Simulation summary

LuRhGe [P-62m, hexagonal] by r²SCAN => formation energy -1.03 eV per atom
Ti5Te3 [P63/mcm] by GGA-PBE => formation energy -0.39 eV per atom
NiIrTaTe2 [Pnma] by r2SCAN+rVV10 => formation energy -0.40 eV per atom
Na2CuSb [Cmcm, orthorhombic] by HSEsol => formation energy -0.37 eV per atom
Mo3NiB3 [Cmcm, orthorhombic] by GGA-PBE => formation energy -0.50 eV per atom
Sr2Bi5O8Cl3 [P4/mmm] by r2SCAN+rVV10 => formation energy -1.85 eV per atom
CuCrO(AsO4) [C2/c, monoclinic] by r2SCAN+U => formation energy -1.56 eV per atom
Th3Co3Sb4 [I-43d, cubic] by r²SCAN => formation energy -0.71 eV per atom
NaAg2TaTe4 [P-42m] by r2SCAN+rVV10 => formation energy -0.35 eV per atom
Al(SeO3)Br·6H2O [R3, rhombohedral] by r²SCAN => formation energy -1.19 eV per atom
Na2ReCl6 [Fm-3m, cubic] by r2SCAN+rVV10 => formation energy -1.41 eV per atom
RbKNb2O6 [P4mm, tetragonal] by r²SCAN => formation energy -2.73 eV per atom
LuTaRu6B [F-43m, cubic] by r²SCAN => formation energy -0.27 eV per atom
Rb2LaUSe4 [P2/m, monoclinic] by GGA-PBE => formation energy -1.50 eV per atom
Li2Cr3RuO8 [R3m, rhombohedral] by r²SCAN => formation energy -2.12 eV per atom
CuCdMnSe6 [Pc, monoclinic] by r²SCAN => formation energy -0.28 eV per atom
NiAuSn2 [P-3m1, trigonal] by r²SCAN => formation energy -0.20 eV per atom
TlBiO2 [C2/c, monoclinic] by r²SCAN => formation energy -1.05 eV per atom
Na6CaSeS3 [P63mc, hexagonal] by r²SCAN => formation energy -1.38 eV per atom
Ca2MgSi2O7 [P21/c, monoclinic] by r²SCAN => formation energy -3.22 eV per atom [measured: Ca2MgSi2O7 (akermanite, P-421m): formation enthalpy = -926.2 kcal/mol (298 K)]
CuBe2GaSe4 [I-42m, tetragonal] by r2SCANh => formation energy -0.78 eV per atom
Ti5CrSb2 [P-4m2] by r²SCAN => formation energy -0.36 eV per atom
Cs2SeO3 [Pnma] by r²SCAN => formation energy -1.59 eV per atom
rocksalt CuBr by r2SCAN+D4 => formation energy -0.17 eV per atom [measured: CuBr (F-43m): formation enthalpy = -104.3 kJ/mol (298 K)]